Formula	Space group	Case	Theory	Theoretical direct band gap [eV]
AlGa2NP2	Imm2	-	HSE06@PBE	1.160
ordered AlP0.4As0.4Sb0.2	Imm2	(010) face, film 6.0 angstroms in thickness	HSE06 hybrid DFT	0.874
Al2PAs	R3m	(11-20) surface, 5.9 Å film	PBEsol+D3(BJ)	0.207
GeO4Ti	P-421m	-	HSE06 hybrid DFT	3.254
aluminum phosphide	-	(110) slab, ≈10 Å thick, P → N substitution at the outermost P sites	DFT (PBE)	0.388
LaNbO8Si2	I-4m2	(100) face, film 3.5 angstroms in thickness	PBE0@PBE	4.161
ordered In0.5Ga0.5S0.5Se0.5	R3m	two-dimensional structure, 1L nanosheet	PBE+D3(BJ)	1.365
CdZnTe2	I-42d	(110) surface, 4.5 Å film	HSE06@PBE	2.909